[PBE+D3(BJ)] ReMoS2Se2 [P3m1]: density = 7.675 g/cm³, mean distance to the nearest neighbour = 2.438 Å, lattice constant a = 3.185 Å, lattice constant c = 12.42 Å, mean distance from the Mo site to its 6 nearest neighbours = 2.461 Å
[MACE-MPA-0 (machine-learned potential)] IrCo2 [C2/c]: lowest optical phonon at the zone centre (negative if imaginary) = 106.7 cm⁻¹